* Zr2CN (No. 123): r²SCAN theoretical band gap 0.0 eV